Simulation summary

| Compound | Symmetry | Case | Functional | Remark | Result |
|---|---|---|---|---|---|
| Cs2GeCl6 | #225 | Ga-on-Ge substitution (GaGe) | DD-RSH-CAM | - | transition level above valence band (+1/-1) 2.56 eV; transition level below conduction band (+1/-1) 2.94 eV |
| CdInAsS | #160 | Sn-on-In substitution (SnIn) | DD-RSH-CAM | - | transition level above valence band (+1/0) 1.09 eV; transition level below conduction band (+1/0) 0.00 eV |
| AlAs | - | Se-on-As substitution (SeAs) | HSE06 | further charges may be stable | transition level above valence band (+1/0) 2.05 eV; transition level below conduction band (+1/0) 0.04 eV |
| CaGa2O4 | #14 | native Ga interstitial (Ga_i) | r2SCAN with HSE06 band edges | further charges may be stable | transition level above valence band (+3/+1) 2.95 eV; transition level below conduction band (+3/+1) 1.93 eV |
| Cd5SeS4 | R3m | F on Se's site | r2SCAN+rVV10 with HSE06 band edges | - | transition level above valence band (+1/-1) 1.54 eV; transition level below conduction band (+1/-1) 0.17 eV |
| Mg2ZnO3 | Cmc21 | interstitial Zn | HSE06 | further charges may be stable | transition level above valence band (+2/+1) 3.63 eV; transition level below conduction band (+2/+1) 0.67 eV |
| Cd2ZnS3 | #44 | Er-on-Cd substitution (ErCd) | r2SCAN with HSE06 band edges | 4f levels left out | transition level above valence band (+1/0) 2.34 eV; transition level below conduction band (+1/0) 0.03 eV |
| Rb2Pt3S4 | #69 | Cr-on-Pt substitution (CrPt), site 8e at 0.25 0.25 0 | HSE06 | further charges may be stable | transition level above valence band (+1/0) 0.11 eV; transition level below conduction band (+1/0) 2.26 eV |
| Ga4SnO7 | #31 | O vacancy defect (VO), site 4b at 0.14 0.18 0.65 | r2SCAN with HSE06 band edges | further charges may be stable | transition level above valence band (+2/0) 1.56 eV; transition level below conduction band (+2/0) 2.34 eV |
| Sr(OH)2 | #62 | Li-on-Sr substitution (LiSr) | DD-RSH-CAM | further charges may be stable | transition level above valence band (0/-1) 3.04 eV; transition level below conduction band (0/-1) 5.52 eV |
| ZnIn2TeSe3 | P1 | In vacancy, site 1a at 0.49 0.52 0.0 | HSE06 | - | transition level above valence band (-2/-3) 1.55 eV; transition level below conduction band (-2/-3) 0.11 eV |
| corundum-type In2S3 | - | Mn-on-In substitution (MnIn) | r2SCAN with HSE06 band edges | - | transition level above valence band (+1/0) 0.86 eV; transition level below conduction band (+1/0) 0.53 eV; transition level above valence band (0/-1) 1.07 eV; transition level below conduction band (0/-1) 0.32 eV |
| T2-MgAl2C2 | - | Al-on-Mg antisite defect (AlMg) | HSE06 | - | transition level above valence band (+1/0) 2.48 eV; transition level below conduction band (+1/0) 0.01 eV |
| gahnite (ZnAl2O4) | - | interstitial H atom (H_i) | r2SCAN with HSE06 band edges | - | transition level above valence band (+1/-1) 4.50 eV; transition level below conduction band (+1/-1) 1.49 eV |
| GaN | - | C-on-Ga substitution neighboring an As-on-N substitution (CGa–AsN) | HSE06 | As_N–C_Ga(+5) may not be converged; As_N–C_Ga can rearrange into a lower defect | transition level above valence band (+5/+3) 0.18 eV; transition level below conduction band (+5/+3) 3.01 eV |
| RuSe2 | Pa-3 | Se vacancy | HSE06 | - | transition level above valence band (+2/+1) 0.43 eV; transition level below conduction band (+2/+1) 0.83 eV; transition level above valence band (+1/0) 0.62 eV; transition level below conduction band (+1/0) 0.64 eV |